Simulation summary

## orthorhombic La3InO6 in Cmc21, #36, self-trapped hole (STH)
DFT (r2SCAN) results
E_trap: 0.50 eV
energy level above the valence band maximum: 1.62 eV
lattice deformation energy: 1.12 eV

## monoclinic Sr2RhSbO6 in P21/c, #14, self-trapped hole (STH)
DFT (r2SCAN) results
E_trap: 0.08 eV
energy level above the valence band maximum: 0.37 eV
lattice deformation energy: 0.29 eV

## CsBF4 in Pnma, self-trapped hole
DFT (r2SCAN) results
E_trap: 1.95 eV
energy level above the valence band maximum: 4.98 eV
lattice deformation energy: 3.03 eV
hopping activation energy E_a: 0.17 eV

## orthorhombic IrS2 in Pnma, #62, self-trapped hole (STH)
DFT (r2SCAN) results
remark: no self-trapped carrier was found
E_trap: 0.00 eV

## orthorhombic Ag2SnTeS2 in Imm2, #44, self-trapped electron polaron
r²SCAN+rVV10 results
remark: no self-trapped carrier was found
E_trap: 0.00 eV

## orthorhombic Rb2Pd3Se4 in Fddd, #70, self-trapped electron polaron
r²SCAN+rVV10 results
remark: no self-trapped carrier was found
E_trap: 0.00 eV

## WSb2O6 in P-1, self-trapped hole
DFT (r2SCAN) results
E_trap: 0.35 eV
energy level above the valence band maximum: 1.20 eV
lattice deformation energy: 0.85 eV

## tetragonal Al2MoO6 in P42/mnm, #136, self-trapped hole (STH)
DFT (r2SCAN) results
E_trap: 0.21 eV
energy level above the valence band maximum: 1.28 eV
lattice deformation energy: 1.07 eV

## 3R β-CuSCN in R3m, self-trapped hole
DFT (r2SCAN) results
remark: no self-trapped carrier was found
E_trap: 0.00 eV

## CeSiO4 in I41/amd, self-trapped hole
DFT (r2SCAN) results
E_trap: 0.19 eV
energy level above the valence band maximum: 0.70 eV
lattice deformation energy: 0.51 eV

## SrMg2S3 in P-3m1, self-trapped hole
DFT (r2SCAN) results
E_trap: 0.09 eV
energy level above the valence band maximum: 0.98 eV
lattice deformation energy: 0.89 eV
hopping activation energy E_a: 0.09 eV

## Cu6Zn3As4S12 in R3, self-trapped electron
DFT (r2SCAN) results
remark: no self-trapped carrier was found
E_trap: 0.00 eV

## tetragonal TiSn2O4 in P42/mbc, #135, self-trapped electron polaron
DFT (r2SCAN) results
E_trap: 0.31 eV
level depth from the CBM (E_CBM − E): 0.98 eV
lattice deformation energy: 0.67 eV

## DyNiBi in F-43m, self-trapped hole
DFT (r2SCAN) results
remark: no self-trapped carrier was found
E_trap: 0.00 eV

## marcasite FeS2, self-trapped hole (STH)
DFT (r2SCAN) results
remark: no self-trapped carrier was found
E_trap: 0.00 eV

## orthorhombic CsHoCdTe3 in Cmcm, #63, self-trapped hole (STH)
r²SCAN+rVV10 results
remark: no self-trapped carrier was found
E_trap: 0.00 eV